Simulation summary

We ran DD-PBE0 on HSE06 geometries on Zr_In–O_i in bixbyite In2O3 (charge 0, spin 1/2, on the In site with 6 O at a mean 2.19 Å, about C1 symmetry, nucleus: O with 1 Zr at 2.01 Å, 1 O at 2.09 Å and 1 In at 2.10 Å, part of the defect and with the most spin) (remark: this charge is never the stable one) and found that its ¹⁷O hyperfine coupling (Axx + Ayy + Azz)/3 is -45.9 MHz, its ¹⁷O dipolar hyperfine coupling T (A∥ = a_iso + 2T) is -91.5 MHz, its ¹⁷O quadrupolar coupling constant CQ is -9.34 MHz and its Voronoi spin population of the atom is 0.570 electrons.